Simulation summary

With RPBE ΔSCF on r²SCAN+rVV10 geometries, we obtain for a Si atom (bonded to 2 N and 2 C) of intact adsorbed SiMe2(NMe2)2 on clean Mo(110) (areal coverage of 0.89 per square nanometer) (remark: not checked against measurements; at best metastable, as a reacted form is lower; the hole is probably overscreened in this small cell) a core-level Si 2p3/2 binding-energy shift (relative to Si bonded to 2 N and 2 C in gaseous SiMe2(NMe2)2, after adding the adsorbate-free surface's work function) of 0.64 eV. Calculations on a freestanding nanowire (growth direction [010], diameter 0.95 nm) of titanium disilicide in #70 (a < b < c setting, 42 atoms per wire unit cell, composition Ti14Si28) with RPBE on rescaled r²SCAN geometries (remark: not checked against measurements; partly reconstructed from the ideal cut) yield an excess energy over the bulk crystal (0 K) of 0.621 eV/atom and an excess energy per nominal surface area (0 K) of 1.66 J/m². With rev-vdW-DF2//r²SCAN+rVV10, we obtain for the etch step F2(g) → F (on 1 Hf) + F (on 2 Hf) (F2 breaking its F-F bond) on bare monoclinic HfO2(-111) (1.31 nm² cell) (remark: not checked against measurements; other bonds change too) a reaction energy (from the separated reactants to the product) of -3.18 eV. Calculations on an O atom (bonded to 1 In and 3 Zn; 3.98 Å from the defect) at an O vacancy holding two H (charge +2; as one H on metal and a hydroxyl; the missing O was bonded to 2 Ga and 1 Zn; nearest metals Ga at 1.7 Å, Ga at 1.9 Å, In at 4.0 Å, Ga at 4.0 Å and Zn at 4.2 Å) in low-density a-InGaZnO4 (ρ = 5.24 g/cm³) with LAK on r²SCAN geometries (remark: such values missed their lab check; a learned potential made the glass) yield a quadrupole coupling C_Q of ¹⁷O of -1.72 MHz. With r2SCAN, we obtain for interstitial Li at the coherent twin boundary on (111) in BN in F-43m (a rotation twin, charge +1) a Bader charge of Li (on the lowest site in the fault) of 0.83 e, a distance from Li to its nearest atom (on the lowest site in the fault) of 1.711 Å, a Bader charge of Li (far from the fault) of 0.81 e and a distance from Li to its nearest atom (far from the fault) of 1.617 Å. Calculations on AB-type thermal ALD of Rh on the Rh(111) surface (A = Rh(hfac)(CO)2, B = O2) (doses: 10 Pa for 2 s then 100 Pa for 10 s, with 5 s purges, hfac: hexafluoroacetylacetonate) with a mean-field microkinetic model on optB88-vdW//rev-vdW-DF2 (worse than guessing on published processes) (remark: this model missed its lab check; the model has no sink for the precursor's carbon, so any that stays limits growth; no sign that the precursor is stable) yield a highest temperature of the ALD window (scanned from 50 to 400 °C) of 400 °C. Calculations on a neutral C atom on Si's site in clean Si(001)-2×1, calculated in a cell of four dimers (periodic cell with a 1.18 nm² cross section) with RPBE//r²SCAN+rVV10 (remark: r2SCAN+rVV10 missed its lab check) yield a segregation energy from the ninth atomic layer to the sixth atomic layer (negative if favourable) of -0.05 eV. Calculations on the reaction Ru(C2H5)(CO)* → Ru(C2H5)* + CO* on Ru(10-11) with rev-vdW-DF2 (remark: this method missed its lab check) yield an activation barrier from the adsorbed reactant of 0.07 eV. Calculations on the NO overlayer on ScSi(010) (mixed Sc/Si termination, c < a < b) (simulation cell of 1.16 nm² in the surface plane) with harmonic free energies on rev-vdW-DF2 (remark: not checked against measurements; rough, and ignores reactions; a lower bound, as no denser layer was counted) yield an equilibrium coverage (200 °C, under 10 Pa of NO) of 8.6 per nm², an equilibrium coverage (300 °C, under 10 Pa of NO) of 8.6 per nm² and an equilibrium coverage (400 °C, under 10 Pa of NO) of 8.6 per nm². Calculations on HfCl4 adsorbed on dehydrated amorphous SiO2 with 1.4 free OH groups per nm² and strained, exposed Si atoms (lateral cell area: 1.45 nm²) with rev-vdW-DF2//r²SCAN+rVV10 (remark: not checked against measurements; one patch of a glass that a learned potential made; the slab has a lower form) yield a molecular adsorption energy (negative if bound) of -1.00 eV. Calculations on the reaction H* + H* → H2(g) (recombinative desorption; both atoms leave one Si atom) with both atoms from the first of two neighbouring top atoms that aren't dimerised (SiH-H and GeH-H) on H-passivated Si(001)-(2×1) (2.36 nm² slab cell) with HSE06-D3(BJ)//r²SCAN+rVV10 (remark: r2SCAN+rVV10 missed its lab check on barriers) yield an activation barrier of 1.98 eV and a reverse barrier (from the adsorbed products) of 0.21 eV. Calculations on Si–O bond cleavage in Si(OSiH3)2(NH2)-OSiH3 (silicon oxynitride cluster model) by H2O in aqueous solution (associative mechanism, in pure water, 3 extra water molecules treated explicitly) with ωB97M-V/SMD//B3LYP-D4 (remark: this method missed its lab check) yield a Gibbs energy of the reactant complex relative to the separated reactants (25 °C) of 23.8 kJ/mol, a Gibbs energy of the first transition state relative to the separated reactants (Si-O forms and 3 H transfers, 25 °C) of 83.4 kJ/mol, a Gibbs energy of the intermediate relative to the separated reactants (adduct, 25 °C) of -8.3 kJ/mol, a Gibbs energy of the second transition state relative to the separated reactants (Si-O breaks and H transfer, 25 °C) of 71.0 kJ/mol and a Gibbs energy of the product complex relative to the separated reactants (25 °C) of 4.5 kJ/mol. With PBE0-D3(BJ) on r²SCAN+rVV10 geometries, we obtain for the reaction Nb-O + H2O → Nb-OH + H-O of one molecule with one Nb-O bond in vitreous Nb2O5 (representative scissile bond of 2.05 Å, attacked Nb center 7-fold coordinated by O, departing O 2-fold by Nb with a bond angle of 110°) (remark: the same calculation in r2SCAN+rVV10 missed its lab check on reaction energies; a learned potential made the glass; other bonds change too; the search is unsure in glasses with a metal; the attacked bond doesn't fully break) a reaction energy (from the free gas and the empty glass, negative if favourable) of -0.18 eV. Calculations on the band of the bend of NH bonded to two Si (the highest in wavenumber of 3 such; one mode per cell) at the reacting site after the step N-H* + SiMe2(NMe2)2 → N-SiMe2(NMe2)* + HNMe2 on β-Si3N4(0001) with NH2 and NH coverages of 6.0 and 6.0 nm⁻² (lateral cell size 1.5 nm²) with PBEsol (remark: not checked against measurements; the product may have lower forms; rough, from few k-points) yield an infrared intensity (per cell, summed over both in-plane directions) of 5.2 km/mol. Calculations on a single Ir adatom at an A-type step on Ir(111) with Co in every other edge site with transition-state theory on PBEsol (remark: the same calculation in r2SCAN+rVV10 missed its lab check on barriers; the adatom is metastable, as it's lower once it enters or rearranges the surface; the added element's arrangement is assumed; the prefactor is assumed, and may be tenfold off; only a scale, as the barrier is under 3 kT) yield a rate per path of descending the step by exchange (250 °C) of 1.4e+11 s⁻¹ and a rate per path of descending the step by exchange (400 °C) of 2.7e+11 s⁻¹. Calculations on an O atom (bonded to 4 In; 3.02 Å from the defect) at an O vacancy (charge +2; the missing O was bonded to 4 In and 1 Zn; nearest metals Zn at 2.2 Å, In at 2.5 Å, In at 2.6 Å, In at 2.7 Å and In at 2.8 Å) in amorphous In-Zn oxide (In:Zn = 5:1) with HSE06 on r²SCAN geometries (remark: such values missed their lab check; a learned potential made the glass) yield a quadrupole coupling C_Q of ¹⁷O of -2.12 MHz. Calculations on wurtzite AlN with Hf on 4.17% of the cation sites and C on 4.17% of the anion sites (fully relaxed Al46Hf2C2N46 supercell, one special quasi-random structure) with r²SCAN+rVV10 yield an effective coordination number of C of 4.0 and a mean bond length of C of 1.946 Å. Calculations on BEt3 adsorbed on bare Cu(111) (molecular adsorption, coverage 1.14 nm⁻²) with r²SCAN+rVV10 yield a shortest nonbonded distance from adsorbate H to surface Cu of 2.43 Å and a largest change in C-H bond length on adsorption of 0.010 Å. Calculations on the surface reaction WHF5(ads) + H(ads) → WF5(ads) + H2(ads) on W(110) with RPBE//rev-vdW-DF2 (remark: this method puts whole depositions too far uphill) yield a reaction energy (each species adsorbed separately) of -0.25 eV. Calculations on a 5-atom Pt cluster on bare α-Al2O3(0001) (lowest form found, unreacted with the surface) with rev-vdW-DF2 (remark: the same calculation in r2SCAN+rVV10 missed its lab check; the program warned about an electronic state) yield a binding energy per atom against free atoms (positive if bound) of 4.12 eV. With r²SCAN+rVV10//rev-vdW-DF2, we obtain for SiH2CH3 adsorbed on tetragonal MoSi2(110) with mixed Mo/Si termination (remark: the same calculation in rev-vdW-DF2 missed its lab check) a formation energy (against CH4(g), SiH4(g) and H2(g)) of -0.84 eV. Calculations on wurtzite GaN alloyed with Sc at 50% of cation sites, with Sc filling contiguous (0001) planes in turn (fully relaxed Ga24Sc24N48 supercell) with r2SCAN (remark: not checked against measurements) yield a longitudinal sound speed along c at open circuit of 7.46 km/s. Calculations on the gas-phase reaction Ti(nPr)(NMe2)3 → TiH(NMe2)3 + propene with PBE0-D3(BJ) (remark: not checked against measurements) yield an activation enthalpy at 298 K (one step) of 146.9 kJ/mol and an activation entropy at 298 K and 1 bar (one step) of -7 J/(mol K). Calculations on a C atom (bonded to 3 H and O; one of 3 alike) of gaseous trimethoxy(methyl)silane (SiMe(OMe)3) (free gas-phase molecule) with PBEsol ΔSCF on r²SCAN+rVV10 geometries yield a core-level C 1s binding energy (from the vacuum level, calibrated to one measured line) of 292.14 eV and a core-level C 1s binding-energy shift (relative to C bonded to 4 H in gaseous CH4) of 1.30 eV. Calculations on the etch step *Au + *Cl → AuCl(g) (the Au is an adatom, and takes Cl from the terrace) on Au(111) with its terrace covered by 0.9 Cl per nm² (lateral cell area of 1.16 nm²) with rev-vdW-DF2//r²SCAN+rVV10 (remark: not checked against measurements) yield a reaction energy (to the separated products) of 2.04 eV, a reaction energy (to the adsorbed products, before desorption) of -0.21 eV and a desorption energy of the gaseous product of 2.25 eV. With ωB97M-V//ωB97X-D3(BJ), we obtain for dissociative ionization of gas-phase TaF5(AsH3) by electron impact to give TaF4(AsH3)⁺ + F + 2e⁻ (remark: not checked against measurements) a thermochemical threshold energy at 0 K of 12.82 eV. With optB88-vdW//r²SCAN+rVV10, we obtain for the reaction [C2H5O]* + Mo(NtBu)2(NMe2)2 → NMe2* + [C2H5O]Mo(NtBu)2(NMe2) (Mo(NtBu)2(NMe2)2 = bis(tert-butylimido)bis(dimethylamido)molybdenum) at a full inhibitor layer of ethanol (bound by EtOH → C2H5O* + ½ H2; 6.7 per nm²) on bare TiN(100) (1.78 nm² cell) (remark: not checked against measurements; from a constrained structure, not a true saddle) a transition-state energy (relative to the separated reactants) of 4.13 eV and an activation barrier (from the adsorbed state) of 5.00 eV. Calculations on the 36 Ga atoms in amorphous In-Ga oxide (In:Ga = 1:1) (defect-free, quenched sample 3) with LAK on r²SCAN geometries (remark: such values missed their lab check; a learned potential made the glass) yield a mean size of the quadrupole coupling C_Q of ⁷¹Ga (over all) of 15.7 MHz, a mean size of the quadrupole coupling C_Q of ⁷¹Ga (over the 23 bonded to 4 O) of 14.9 MHz and a mean size of the quadrupole coupling C_Q of ⁷¹Ga (over the 11 bonded to 5 O) of 16.0 MHz. With DD-PBE0, we obtain for the O-site N dopant in a-In2O3 (averaged over sites) (remark: a learned potential made the glass; not checked against measurements, and a related check on crystals missed; the sites that gave a value needn't be typical) a reaction energy of filling the O vacancy (negative if favourable) (from ½N2, charge 0 when empty and -1 when filled, Fermi level at the conduction band minimum) of 0.86 eV and a reaction energy of filling the O vacancy (negative if favourable) (from ½N2, charge +2 when empty and -1 when filled, Fermi level at the conduction band minimum) of 1.39 eV. Calculations on the gas-phase protolysis TiF4 + HCOOH → Ti(HCOO)F3 + HF with ωB97X-D3(BJ) yield a Ti-O distance (new bond in the first product) of 2.01 Å, a Ti-O Mayer bond order (new bond in the first product) of 1.11, a Hirshfeld charge on the Ti in the first product of 0.75 e, a H-F distance (new bond in the second product) of 0.93 Å and a H-F Mayer bond order (new bond in the second product) of 0.97. With ωB97M-V//r²SCAN+rVV10, we obtain for adsorbed Si2Cl6 on clean MgO(100) (molecular adsorption, coverage 0.71 nm⁻²) (remark: not checked against measurements; a bond of the surface opens) an adsorption energy (negative if bound) of -1.89 eV. With PBE0-D3(BJ), we obtain for the gas-phase reaction Al(iPr-amd)(CH3)2 → Al(CH3CH(CH3)NC(CH3)NCHCH3)(CH3)2 + CH3 (iPr-amd: N,N'-diisopropylacetamidinate) (remark: not checked against measurements) a reaction enthalpy at 298 K of 307.3 kJ/mol and a reaction entropy at 298 K and 1 bar of 184 J/(mol K).